Computed values

Q: What does r2SCAN give for CuGeSbO5 (#15)?
A: The gap slope with pressure is 13.2 meV/GPa, the theoretical gap slope with log volume is -1.55 eV, the theoretical least direct gap slope with log volume is -2.57 eV and the hydrostatic bulk modulus is 118 GPa.